Computed values

AuGa (Pnma, no. 62) was studied in DFT-r2SCAN, where its electronic density of states near the Fermi level (within about 0.2 eV) equals 0.208 states/eV per atom.
Within DFT (LDA), Rb2SnF6 (P-3, no. 147) (remark: doubtful) is found to have a direction-averaged hole mass m_h (harmonic mean) of 5.469 m_0.
ordered Zr0.75Hf0.25O2 (Pmm2, no. 25) (+3% uniaxial strain along [001]) was studied in DFT-PBEsol, where its direction-averaged hole mass m_h (harmonic mean) equals 1.231 m_0, its strain energy E_s equals 7.943 meV/atom and its uniaxial tensile stress (negative in compression) equals 7.741 GPa.
Within MACE-MPA-0 (machine-learned potential), ordered Ge0.5Si0.5O2 (Cc, no. 9) (+0.8% biaxial strain in the (001) plane) is found to have a strain energy E_s of 0.463 meV/atom and a ⟨σ_∥⟩ (tension positive) of 0.560 GPa.
Ga2Al2Sb3As (C2) was studied in PET-OMat-S (machine-learned potential), where its bulk modulus B_0 equals 50 GPa.
Within MACE-MPA-0 (machine-learned potential), Sr2PbHf3O9 (P4/mmm, no. 123) (+2.4% shear strain between [100] and [001]) is found to have a strain energy E_s of 1.990 meV/atom and a shear stress σ_s of 1.868 GPa.
ordered CuGaS0.5Se1.5 (C2, no. 5) was studied in DFT-PBE, where its a equals 12.44 Å, its unit-cell parameter b equals 5.620 Å, its c lattice constant equals 5.604 Å, its mass per unit volume equals 5.071 g/cc, its mean NN distance equals 2.369 Å and its β angle of the conventional unit cell equals 116.5 degrees.
Cd2ZnS2Se (I-4m2) (+1% biaxial strain in the (001) plane, other dimensions held) was studied in DFT-PBEsol, where its lowest zone-center optical phonon frequency (negative if imaginary) equals 43.85 cm^-1.